Simulation summary

Crystal; Case; Functional; Remark; Electronic energy of the doublet relative to the quartet [eV]
gaseous Mo(NtBu)⁻; quartet, anion of: (tert-butylimido)molybdenum; B2GP-PLYP-D3(BJ)//ωB97X-D3(BJ); "the doublet is spin-contaminated, so the true gap may differ much; spin-contaminated"; 0.33
gaseous MoFCl⁺; quartet, cation of: chlorofluoromolybdenum; ωB97M-V//ωB97X-D3(BJ); the doublet is spin-contaminated, so the true gap may differ much; 0.43
gaseous Mo(CO)(N2)⁻; quartet, anion of: carbonyl(dinitrogen)molybdenum; PBE0-D3(BJ)//ωB97X-D3(BJ); "the doublet is spin-contaminated, so the true gap may differ much; a ground state's spin is unsure"; 0.43
gaseous Ta(SH)⁻; quartet, anion of: (sulfanyl)tantalum; r2SCAN-D4//ωB97X-D3(BJ); the doublet is spin-contaminated, so the true gap may differ much; 0.42
gaseous WF3; name: tungsten trifluoride; B2GP-PLYP-D3(BJ)//ωB97X-D3(BJ); "the doublet is spin-contaminated, so the true gap may differ much; a ground state's spin is unsure"; 0.24
gaseous MoCl2(PMe3)2⁺; quartet, cation of: dichlorobis(trimethylphosphine)molybdenum; B2GP-PLYP-D3(BJ)//ωB97X-D3(BJ); a ground state's spin is unsure; -0.06
gaseous OsF3; name: osmium trifluoride; ωB97M-V//ωB97X-D3(BJ); the doublet is spin-contaminated, so the true gap may differ much; 0.37
gaseous CoO(OH)⁺; quartet, cation of: hydroxooxocobalt; PBE0-D3(BJ)//ωB97X-D3(BJ); "the doublet is spin-contaminated, so the true gap may differ much; a ground state's spin is unsure"; 0.45
gaseous NiOCl; name: chlorooxonickel; PBE0-D3(BJ)//ωB97X-D3(BJ); the doublet is spin-contaminated, so the true gap may differ much; 0.32
gaseous WOI; name: iodooxotungsten; ωB97M-V//ωB97X-D3(BJ); the doublet is spin-contaminated, so the true gap may differ much; 0.49
gaseous Ru(PH3)⁺; quartet, cation of: (phosphine)ruthenium; PBE0-D3(BJ)//ωB97X-D3(BJ); the doublet is spin-contaminated, so the true gap may differ much; 0.60
gaseous ZrCl; name: zirconium monochloride; PBE0-D3(BJ)//ωB97X-D3(BJ); a ground state's spin is unsure; 0.35
gaseous Mo(NtBu)2⁻; quartet, anion of: bis(tert-butylimido)molybdenum; r2SCAN-D4//ωB97X-D3(BJ); the doublet is spin-contaminated, so the true gap may differ much; 0.20
gaseous ReOF⁺; quartet, cation of: fluorooxorhenium; PBE0-D3(BJ)//ωB97X-D3(BJ); the doublet is spin-contaminated, so the true gap may differ much; 0.51
gaseous NbH3⁻; quartet, anion of: niobium trihydride; PBE0-D3(BJ)//ωB97X-D3(BJ); the doublet is spin-contaminated, so the true gap may differ much; 0.55
gaseous MoF2(OH); name: difluoro(hydroxo)molybdenum; B2GP-PLYP-D3(BJ)//ωB97X-D3(BJ); the doublet is spin-contaminated, so the true gap may differ much; 0.64
gaseous RhMeF2⁺; quartet, cation of: difluoro(methyl)rhodium; r2SCAN-D4//ωB97X-D3(BJ); the doublet is spin-contaminated, so the true gap may differ much; 0.41
gaseous PtOF; name: fluorooxoplatinum; r2SCAN-D4//ωB97X-D3(BJ); "the doublet is spin-contaminated, so the true gap may differ much; a ground state's spin is unsure"; -0.22
gaseous CoMe(CO)⁺; quartet, cation of: carbonyl(methyl)cobalt; ωB97M-V//ωB97X-D3(BJ); the doublet is spin-contaminated, so the true gap may differ much; 0.26
gaseous RhF4; name: rhodium tetrafluoride; r2SCAN-D4//ωB97X-D3(BJ); -; 0.97
gaseous MoCl3(NCMe)2; name: bis(acetonitrile)trichloromolybdenum; r2SCAN-D4//ωB97X-D3(BJ); -; 0.15
gaseous NiOF; name: fluorooxonickel; r2SCAN-D4//ωB97X-D3(BJ); the doublet is spin-contaminated, so the true gap may differ much; 0.56
gaseous RuF2⁺; quartet, cation of: ruthenium difluoride; r2SCAN-D4//ωB97X-D3(BJ); the doublet is spin-contaminated, so the true gap may differ much; 0.50
gaseous Si2⁺; quartet, cation of: disilicon; ωB97M-V//ωB97X-D3(BJ); the doublet is spin-contaminated, so the true gap may differ much; 0.38
gaseous RhOI⁻; quartet, anion of: iodooxorhodium; PBE0-D3(BJ)//ωB97X-D3(BJ); the doublet is spin-contaminated, so the true gap may differ much; 0.27
gaseous Re(O)H⁻; quartet, anion of: hydridooxorhenium; B2GP-PLYP-D3(BJ)//ωB97X-D3(BJ); the doublet is spin-contaminated, so the true gap may differ much; 0.06
gaseous MoCpH2; name: (cyclopentadienyl)dihydridomolybdenum; ωB97M-V//ωB97X-D3(BJ); -; 0.19
gaseous MoCpMe2; name: (cyclopentadienyl)dimethylmolybdenum; PBE0-D3(BJ)//ωB97X-D3(BJ); a ground state's spin is unsure; 0.23
gaseous MoCl3(NEt2)⁻; quartet, anion of: trichloro(diethylamido)molybdenum; ωB97M-V//ωB97X-D3(BJ); -; 0.42
gaseous MoSCl2⁻; quartet, anion of: dichlorosulfidomolybdenum; PBE0-D3(BJ)//ωB97X-D3(BJ); the doublet is spin-contaminated, so the true gap may differ much; 0.42
gaseous CoOF⁺; quartet, cation of: fluorooxocobalt; B2GP-PLYP-D3(BJ)//ωB97X-D3(BJ); "the doublet is spin-contaminated, so the true gap may differ much; a ground state's spin is unsure"; 0.01
gaseous ZrH; name: zirconium monohydride; r2SCAN-D4//ωB97X-D3(BJ); "the doublet is spin-contaminated, so the true gap may differ much; a ground state's spin is unsure"; 0.24